Simulation summary

When an isolated neutral He–B atom pair (lowest-lying state found, measured from the free-atom dissociation limit) is calculated with scalar-relativistic LDA (remark: not checked against measurements), the interaction energy (2 Å apart) is 0.084 eV, the interaction energy (2.2 Å apart) is 0.014 eV, the interaction energy (2.4 Å apart) is -0.015 eV and the interaction energy (2.6 Å apart) is -0.024 eV.
We ran r2SCAN+rVV10 on Pt(MeCp)Me3 adsorbed on amorphous HfO2 with 6.7 OH per nm² (non-dissociative adsorption, θ = 0.84 nm⁻²) (remark: one small patch, and a learned potential made the glass) and found that its deformation energy of the surface is 0.03 eV, its deformation energy of the adsorbate is 0.04 eV, its interaction energy of the deformed adsorbate and surface is -1.14 eV and its nonlocal dispersion term of the adsorption energy is -0.71 eV.